According to r²SCAN molecular dynamics, the recoil ejection of SiF from the surface of Si(100)-(2×1), with one Cl on each dimer atom, then modified (Cl replaced by F: 0.8 per nm²) (kick along the outward normal to the group SiF as a whole, which has 3 Si-Si bonds to the surface and whose Si lies 1.95 Å below the highest atom, 1.18 nm² cell at 0 K, one trajectory after a recoil of 8.288 eV) has a magnetic moment summed over the atomic spheres of the SiF at 105.31 fs of 0.22 Bohr magnetons and a magnetic moment summed over the atomic spheres of the SiF at 128.18 fs of 0.22 Bohr magnetons.